Crystal & Symmetry & System & Functional & Lowest zone-centre optic mode frequency (negative when imaginary) [1/cm] \\
\hline
NiPtFe & P3m1 & - & PET-OMat-S (machine-learned potential) & 85.02 \\
BSb & - & sheet & RPBE & 19.49 \\